{"formula": "Bi2CdGeO6", "sg": "Pbcn", "case": "at 300 K", "xc": "r²SCAN", "median free path (heat carriers) [nm]": 2.3, "median speed (heat carriers) [km/s]": 1.5, "median lifetime (heat carriers) [ps]": 1.8}
{"formula": "Sn4SeS3", "sg": "Pm", "case": "at 300 K", "xc": "r2SCAN+rVV10", "median free path (heat carriers) [nm]": 17, "median speed (heat carriers) [km/s]": 1.6, "median lifetime (heat carriers) [ps]": 9.5}
{"formula": "MnInGaS4", "sg": "R3m", "case": "at 300 K", "xc": "r2SCAN+rVV10", "median free path (heat carriers) [nm]": 34, "median speed (heat carriers) [km/s]": 2.1, "median lifetime (heat carriers) [ps]": 15}
{"formula": "KCrO2", "sg": "R-3m", "case": "at 600 K", "xc": "r2SCAN+U", "median free path (heat carriers) [nm]": 9.0, "median speed (heat carriers) [km/s]": 3.8, "median lifetime (heat carriers) [ps]": 2.7}